C3Sc4 (I-43d, no. 220) was studied in r2SCAN+rVV10, where its shear modulus equals 74 GPa and its Young's modulus equals 185 GPa.
Be2Sc2Al4O11 (C2/c) was studied in r²SCAN, where its volume equals 9 Å³ per atom.
Within r2SCAN+U, FeLa2NaO6 (P2_1/c, no. 14) is found to have a largest atomic moment of 2.69 μB, a magnetisation of 0.00 T and a lead of parallel spins over the best other order of -2 meV per magnetic atom.
Within r²SCAN, beryllium silicon nitride (Pmc2_1, no. 26) is found to have a shear modulus of 192 GPa and a Young's modulus of 456 GPa.
CuMg11Ni12O24 (C2/m) was studied in r2SCAN+U, where its shear modulus equals 100 GPa and its Young's modulus equals 255 GPa.
Within r²SCAN, CdIn2S2Se2 (F-43m, no. 216) is found to have a net moment of 0.0 μB per atom.
Within r²SCAN, Ge4Sn13 (Fd-3m, no. 227) is found to have a net moment of 0.0 μB per atom.
Within G₀W₀@r2SCAN, F4Ge11Se20 (P-4, no. 81) is found to have a computed excess of the least direct gap over the band gap by G0W0, before the exciton of 0.00 eV.
Within r²SCAN, CeTh7O16 (Fmmm) is found to have a net moment of 0.0 μB per atom.
Within HSE, Sb2SnTe4 (R-3m, no. 166) is found to have a computed band gap of 0.3 eV.
Within r²SCAN, As2BFe3Mn (P4_2/m, no. 84) is found to have a shear modulus of 64 GPa and a Young's modulus of 162 GPa.
Within r2SCAN+rVV10, GePSe (Pnna) is found to have a net moment of 0.0 μB per atom.
Within r2SCAN+rVV10, As2IrLa2 (P6_3/mmc, no. 194) is found to have a volume of 25 Å³ per atom.
Al5Ni2Se2 (R-3m, no. 166) was studied in r²SCAN, where its energy of formation equals -0.6 eV per atom.
A (20-21)-oriented surface of CuO2Ti4 (P6_3/mmc, no. 194) was studied in r²SCAN (remark: perhaps lowered by a distortion), where its surface energy equals 1.8 J/m².
Al3IrTa2 (P6_3/mmc, no. 194) was studied in r²SCAN, where its volume equals 15 Å³ per atom.